Simulation summary

formula & space group & case & lab value & method & remark & result \\
\hline
LiZrSiAs & P4/nmm & (100) slab, film thickness 3.6 Å & - & GGA-PBE & doubtful & average DOS within approximately ±0.2 eV of the Fermi level 0.372 states/eV per atom \\
GaVC2 & P63mc & (11-20) surface, 8.2 Å film & - & revPBE & - & calculated band gap Eg 0.56 eV \\
In2Sr & Cmcm & Ca_Sr, 1 out of 8 & - & GGA-PBE & - & a 5.077 Å; b-axis lattice constant 8.796 Å; c 8.086 Å; average distance from the impurity site to the 14 nearest atoms 3.618 Å; ΔV_atom/V_atom -1.096 % \\
MoW2ReTe8 & Pm & - & - & PBE+D3(BJ) & - & density 9.398 g/cm^3; average nearest-neighbor distance 2.721 Å; a 6.278 Å; b-axis lattice constant 3.450 Å; c 13.67 Å; lattice parameter β (conventional cell) 94.27 ° \\
CdMgSSe & R3m & (11-20) slab, film thickness 8.3 Å & - & HSE & - & IP 6.81 eV \\
hafnium zirconate & I-4m2 & (100) slab, film thickness 4.0 Å & - & MACE-MPA-0 (machine-learned potential) & - & surface energy σ 0.79 J/m^2 \\
Sc4AlN5 & R-3m & O_i^{0}, 40-atom host supercell & - & HSE03 & - & calculated widest DOS gap near the Fermi level EF 0.946 eV; calculated highest occupied to lowest unoccupied eigenvalue gap 0.946 eV \\
BiSbSeTe2 & C2/m & 2D slab, number of layers: 1 & - & LDA & - & formation enthalpy -0.19 eV atom⁻¹ \\
hexagonal lanthanum(III) oxide & P-3m1 & - & band gap = 5.7 eV & RPBE+D3 & - & calculated band gap Eg 3.91 eV \\
SnGeSi4O12 & C2 & - & - & GGA-PBE & doubtful: it includes the strain energy of another functional's geometry & formation enthalpy -2.33 eV atom⁻¹ \\
GaInSe2 & P3m1 & V_Se^{0} (site 1 of 6), 36-atom supercell, referenced to the pure elements & - & LDA & doubtful: it includes the strain energy of another functional's geometry & E_f 3.25 eV \\
Si5C & I-4m2 & B_C, 1 out of 5 & - & GGA-PBE & doubtful: it includes the strain energy of another functional's geometry & substitution energy E_sub -0.68 eV \\
Mo2WCrO12 & P1 & - & - & GGA-PBEsol & doubtful: the cell and its end members may not have kept one structure & ΔE_mix vs. P21 WMoO6 and P21 CrMoO6 7.929 meV/atom \\
HfSSe & P3m1 & 2D slab, number of layers: 2 & - & PW91 & doubtful & IP 5.80 eV \\
Sc6MgCdC2 & Fm-3m & - & - & SCAN & doubtful: it includes the strain energy of another functional's geometry & formation enthalpy -0.51 eV atom⁻¹ \\
Ga2SeS & C2/m & 2D slab, number of layers: 2 & - & PBE+D4 & - & IP 5.69 eV \\